At the PBEsol ΔSCF on r2SCAN geometries level, a vacancy of O next to a vacancy of Zr in HfZrO4 [Pc] (polar orthorhombic phase, Hf and Zr in alternate (001) planes, charge -2, on the O site with 2 Zr at 2.04 to 2.16 Å and 1 Hf at 2.13 Å, atom: Zr with 6 O at 2.00 to 2.26 Å, 2.4 Å from the defect) (remark: such values missed their lab check, which had only other elements) shows a core-level Zr 3d binding-energy shift (relative to the perfect crystal) of -0.21 eV.